Simulation summary

vacant O site in amorphous In–Ga–Zn oxide (In:Ga:Zn = 2:3:1), number of atoms: 174, sample index: 8 by HISS (remark: a learned potential made the glass; not checked against measurements; corrected for the glass's own relaxation) => long-range migration barrier from the deepest site (charge +2) 1.74 eV